DFT results

## PbSnSSe (space group Cm)
DD-PBE0+SOC results
calculated maximum bandgap in the neighbourhood of the Fermi energy: 0.852 eV
calculated gap between the highest occupied and lowest unoccupied levels: 0.852 eV

## InGa₃Se₄ (indium gallium selenide) (space group Pm3̄m)
DFT-PBEsol results
E_f: -0.39 eV/atom

## Ge5Si (space group C2/m), (001) surface, 10.2 Å film, hydrogen-capped
DFT (LDA) results
remark: doubtful: it includes the strain energy of another functional's geometry
surface energy γ relative to the bulk crystal and gas-phase H₂: 0.420 J m-2

## Hf₂ZrC₂N (space group Cm)
DFT-PBEsol results
DOS near E_F (about ±0.4 eV): 0.177 states/eV per atom
mixing energy relative to Zr₃C₂N and Hf₃C₂N in the P3̄m1 structure: 3.238 meV atom⁻¹

## CuSn₂GaO₄ (copper tin gallium oxide) (space group C2/m), (100) slab, 5.6 Å film
hybrid DFT (HSE06) results
calculated E_g (direct): 3.327 eV

## Ti2Mo4Si5 (space group C2/c), neutral Mo vacancy (8-fold site), 44-atom cell
DFT (r2SCAN) results
DOS near E_F (about ±0.4 eV): 0.548 states/eV per atom

## inverse perovskite Sr₃SnO, Si-on-Sn substitution, 1 in 7
hybrid DFT (HSE06) results
calculated gap between the highest occupied and lowest unoccupied levels: 0.192 eV

## Al7P2As5 (space group I-4m2), Be substituting for Al (site 2 of 4), 1 in 14
DFT (r2SCAN) results
lattice parameter a: 3.949 Å
unit cell dimension c: 39.14 Å
avg. dopant–NN distance (4 neighbors): 2.267 Å
lattice volume change on a per-atom basis: -1.752 %

## Au₃Ge₂ (gold germanide) (space group P1̄), (100) slab, 4.9 Å film
BEEF-vdW results
remark: doubtful
DOS near E_F (about ±0.2 eV): 0.483 states/eV per atom

## CrN₂ (chromium nitride) (space group P6̄m2), (112̄0) slab, 5.4 Å film
PBEsol+DMFT results
highest long-lived on-site d-electron moment in the paramagnetic (PM) phase: 2.910 μB
largest instantaneous d-electron local moment: 3.236 μB

## Au2Al (space group Cmc21), (010) surface, 8.8 Å film
DFT (r2SCAN) results
DOS near E_F (about ±0.2 eV): 0.325 states/eV per atom

## quadruple perovskite AgCu₃V₄O₁₂
PBEsol+DMFT results
highest long-lived on-site d-electron moment in the paramagnetic (PM) phase: 0.613 μB
largest instantaneous d-electron local moment: 1.553 μB